With PBE0-D3(BJ)//ωB97X-D3(BJ), we obtain for the SbOBr + Br⁻ channel of DEA to gaseous SbOBr2 (remark: not checked against measurements) a thermochemical threshold energy at 0 K of -1.86 eV.
Calculations on the gas-phase dissociative ionization e⁻ + Ge(O)Me → GeO⁺ + CH3 + 2 e⁻ with CCSD(T)//ωB97X-D3(BJ) (remark: not checked against measurements) yield a thermochemical threshold energy at 0 K of 11.51 eV.
With B2GP-PLYP-D3(BJ)//ωB97X-D3(BJ), we obtain for the OH⁻ + Ta(OH)2 fragmentation channel in DEA to gaseous Ta(OH)3 (remark: not checked against measurements; a ground state's spin is unsure; spin-contaminated) a thermochemical threshold energy at 0 K of 3.60 eV.
With r²SCAN-D4//ωB97X-D3(BJ), we obtain for the gas-phase ion-pair dissociation e⁻ + TaO2I → TaO2⁺ + I⁻ + e⁻ (remark: not checked against measurements) a thermochemical threshold energy at 0 K of 8.93 eV.
Calculations on the gas-phase ion-pair formation e⁻ + SnO(OH) → SnO⁺ + OH⁻ + e⁻ with CCSD(T)//ωB97X-D3(BJ) (remark: not checked against measurements) yield a thermochemical threshold energy at 0 K of 9.75 eV.
Calculations on the gas-phase dissociative electron attachment e⁻ + Si(OMe)3(O2CH) → Si(OMe)3 + O2CH⁻ with r²SCAN-D4//ωB97X-D3(BJ) (remark: not checked against measurements) yield a thermochemical threshold energy at 0 K of 1.84 eV.
Calculations on the gas-phase ion-pair formation e⁻ + Zn(OSiMe3) → Zn⁺ + OSiMe3⁻ + e⁻ with B2GP-PLYP-D3(BJ)//ωB97X-D3(BJ) (remark: not checked against measurements) yield a thermochemical threshold energy at 0 K of 8.44 eV.
Calculations on the gas-phase dissociative ionization e⁻ + Mo(NtBu)2(NMe2)2 → Mo(NtBu)2(NMe2)⁺ + NMe2 + 2 e⁻ with ωB97M-V//ωB97X-D3(BJ) (remark: not checked against measurements) yield a thermochemical threshold energy at 0 K of 9.56 eV.
With ωB97M-V//ωB97X-D3(BJ), we obtain for the gas-phase dissociative electron attachment e⁻ + Hf(NEt2)4 → Hf(NEt2)3 + NEt2⁻ (remark: not checked against measurements) a thermochemical threshold energy at 0 K of 3.52 eV.
With ωB97M-V//ωB97X-D3(BJ), we obtain for dissociative ionization of gaseous RhF5 into RhF4 + F⁺ + 2 e⁻ by electron impact (remark: not checked against measurements) a thermochemical threshold energy at 0 K of 18.81 eV.
Calculations on the EI fragmentation NO + e⁻ → O⁺ + N + 2e⁻ in the gas phase with B2GP-PLYP-D3(BJ)//ωB97X-D3(BJ) (remark: not checked against measurements) yield a thermochemical threshold energy at 0 K of 20.02 eV.
With PBE0-D3(BJ)//ωB97X-D3(BJ), we obtain for the gas-phase dissociative electron attachment e⁻ + SiH3(OMe) → SiH2(OMe)⁻ + H (remark: not checked against measurements) a thermochemical threshold energy at 0 K of 2.50 eV.
With ωB97M-V//ωB97X-D3(BJ), we obtain for the gas-phase dissociative ionization e⁻ + SeH(OiPr) → SeH + OiPr⁺ (rearranged) + 2 e⁻ (remark: not checked against measurements) a thermochemical threshold energy at 0 K of 7.71 eV.
Calculations on the gas-phase dissociative ionization e⁻ + AlMe3(OH2) → AlMe2(OH2)⁺ + CH3 + 2 e⁻ with B2GP-PLYP-D3(BJ)//ωB97X-D3(BJ) (remark: not checked against measurements) yield a thermochemical threshold energy at 0 K of 8.49 eV.
Calculations on the gas-phase dissociative ionization e⁻ + Rh(MeCp)(cod) → Rh(MeCp)⁺ + cod + 2 e⁻ (cod: 1,5-cyclooctadiene) with PBE0-D3(BJ)//ωB97X-D3(BJ) (remark: not checked against measurements) yield a thermochemical threshold energy at 0 K of 9.94 eV.
Calculations on the gas-phase dissociative ionization e⁻ + InCl3(NCMe) → InCl3 + MeCN⁺ + 2 e⁻ (NCMe: acetonitrile) with PBE0-D3(BJ)//ωB97X-D3(BJ) (remark: not checked against measurements) yield a thermochemical threshold energy at 0 K of 12.70 eV.
With B2GP-PLYP-D3(BJ)//ωB97X-D3(BJ), we obtain for the gas-phase dissociative electron attachment e⁻ + La(iPr-fmd) → La⁻ + iPr-fmd (iPr-fmd: N,N'-diisopropylformamidinato) (remark: not checked against measurements; a ground state's spin is unsure; an atom's spin-orbit lowering may be too small) a thermochemical threshold energy at 0 K of 4.44 eV.
With PBE0-D3(BJ)//ωB97X-D3(BJ), we obtain for the gas-phase ion-pair dissociation e⁻ + CHF2CF2CH2F → CHF2CF2CHF⁺ + H⁻ + e⁻ (parent molecule: 1,1,2,2,3-pentafluoropropane) (remark: not checked against measurements) a thermochemical threshold energy at 0 K of 12.74 eV.
With B2GP-PLYP-D3(BJ)//ωB97X-D3(BJ), we obtain for the gas-phase dissociative electron attachment e⁻ + PH(tBu) → P(tBu)⁻ + H (remark: not checked against measurements) a thermochemical threshold energy at 0 K of 2.40 eV.
Calculations on the gas-phase ion-pair formation e⁻ + GeF4(PMe3) → GeF4⁻ + PMe3⁺ + e⁻ with r²SCAN-D4//ωB97X-D3(BJ) (remark: not checked against measurements) yield a thermochemical threshold energy at 0 K of 6.94 eV.
Calculations on the gas-phase dissociative electron attachment e⁻ + BCl2(NEt2) → BCl(NEt2) + Cl⁻ with r²SCAN-D4//ωB97X-D3(BJ) (remark: not checked against measurements) yield a thermochemical threshold energy at 0 K of 1.45 eV.
Calculations on dissociative ionization of gaseous In(O)H into InH + O⁺ + 2 e⁻ by electron impact with CCSD(T)//ωB97X-D3(BJ) (remark: not checked against measurements) yield a thermochemical threshold energy at 0 K of 16.92 eV.
Calculations on the gas-phase dissociative electron attachment e⁻ + ZnMeI → ZnI + CH3⁻ with PBE0-D3(BJ)//ωB97X-D3(BJ) (remark: not checked against measurements) yield a thermochemical threshold energy at 0 K of 3.03 eV.
Calculations on the gas-phase dissociative ionization e⁻ + SiMe(NH2)2 → Si(NH2)2 + CH3⁺ + 2 e⁻ with ωB97M-V//ωB97X-D3(BJ) (remark: not checked against measurements) yield a thermochemical threshold energy at 0 K of 11.26 eV.